With r2SCAN+rVV10, we obtain for the reaction O-Fe(iPr-amd)* + H2O + H2O → O-Fe(OH)* + HiPr-amd + H2O (co-reactant's ligand exchange; following O-H* + Fe(iPr-amd)2 → O-Fe(iPr-amd)* + HiPr-amd; the grafted Fe is bonded to one O and one OH of the surface; iPr-amd = N,N'-diisopropylacetamidinato) on α-cristobalite SiO2(101) surface with a single-silanol density of 4.9 nm⁻² (surface cell area 1.63 nm²) a ZPE shift of the forward reaction barrier, from the adsorbed state of -0.18 eV, a ZPE correction to the transition state energy, referenced to the separated reactants of 0.03 eV, a zero-point correction to the co-adsorption energy of both molecules before reaction of 0.21 eV and a zero-point energy correction to the reaction energy from the separated reactants to the separated products of 0.10 eV.